Computed values

With LDA, we obtain for an ultrathin sheet of tungsten ditelluride (WTe₂) an electron affinity (EA) of 3.7 eV. With PW91, we obtain for an ultrathin sheet of Pt₂HfSSe₅ (uniaxial Δa/a_0 = -2%, with a the shortest lattice vector) (remark: doubtful) an electron affinity (EA) of 4.8 eV. Calculations on an ultrathin sheet of antimony(III) telluride (Sb₂Te₃) (uniaxial Δa/a_0 = -0.8%, with a the shortest lattice vector) with PBE yield an electron affinity (EA) of 4.3 eV. With r2SCAN, we obtain for an ultrathin sheet of Ga₆Se₅S (remark: doubtful) an electron affinity (EA) of 3.6 eV. With HSE06@PBE, we obtain for an ultrathin sheet of molybdenum disulphide (MoS₂) (both in-plane lattice constants changed by +2.4%) an electron affinity (EA) of 4.3 eV. With PBE, we obtain for an ultrathin sheet of BiSbTe₃ an electron affinity (EA) of 4.4 eV. With HSE06@PBE, we obtain for a sheet of MoSe2 an electron affinity (EA) of 3.3 eV. With PBEsol, we obtain for an ultrathin sheet of W₂HfS₃Se₃ (both in-plane lattice constants changed by +1%) (remark: doubtful) an electron affinity (EA) of 5.4 eV. Calculations on a sheet of WS2 with PBEsol+SOC yield an electron affinity (EA) of 3.8 eV. Calculations on an ultrathin sheet of calcium hydride iodide (CaHI) with PBE+SOC yield an electron affinity (EA) of 2.6 eV. With r2SCAN, we obtain for an ultrathin sheet of titanium disulfide (TiS₂) an electron affinity (EA) of 5.8 eV. With HSE06@PBE, we obtain for a sheet of BiSbSeTe2 (+3% uniaxial strain along a shortest lattice vector) an electron affinity (EA) of 4.4 eV. With HSE06, we obtain for an ultrathin sheet of platinum diselenide (PtSe₂) an electron affinity (EA) of 4.2 eV. With PBEsol, we obtain for an ultrathin sheet of ZrHfN₂Br₂ (+3% in-plane uniaxial strain perpendicular to the shortest lattice vector) an electron affinity (EA) of 4.5 eV. Calculations on an ultrathin sheet of germanium telluride (GeTe) with HSE06 yield an electron affinity (EA) of 3.2 eV. With LDA, we obtain for an ultrathin sheet of GeSb₂Se₄ (remark: doubtful) an electron affinity (EA) of 4.8 eV. Calculations on an ultrathin sheet of ScTeCl with r2SCAN+rVV10 yield an electron affinity (EA) of 5.0 eV. With PBE, we obtain for an ultrathin sheet of GaCuBr₄ (both in-plane lattice constants changed by +4%) an electron affinity (EA) of 4.9 eV. Calculations on an ultrathin sheet of Sn₃HfS₈ with WC yield an electron affinity (EA) of 6.0 eV. Calculations on an ultrathin sheet of lead(II) iodide (PbI₂) with HSE06@PBE yield an electron affinity (EA) of 3.7 eV. Calculations on a sheet of Hf3S5Se (+0.75% biaxial strain in its plane) with RPBE yield an electron affinity (EA) of 4.9 eV. With r2SCAN, we obtain for an ultrathin sheet of BiSnSbS₄ (remark: doubtful) an electron affinity (EA) of 5.1 eV. With TPSS, we obtain for an ultrathin sheet of GaIn₅Se₆ (both in-plane lattice constants changed by +4.8%) an electron affinity (EA) of 5.0 eV. With r2SCAN, we obtain for an ultrathin sheet of Ga₄TeSe₂S (remark: doubtful) an electron affinity (EA) of 3.7 eV.